First-principles data

Task: estimate the r2SCAN meta-GGA result for HfNbSnB (P-3m1).
Answer: size of the Nb NMR quadrupolar coupling C<sub>Q</sub> 5.52 MHz, frequency of the uppermost Nb NQR line 0.920 MHz, zz component of the Sn electric-field-gradient tensor in its principal axis system -30.1 ×10²¹ V/m² and quadrupole asymmetry parameter for tin 0.00

Q: What does r2SCAN meta-GGA give for CaIn2Ga4 (Cmcm)?
A: The size of the In NMR quadrupolar coupling C<sub>Q</sub> is 239 MHz and the frequency of the uppermost In NQR line is 39.1 MHz.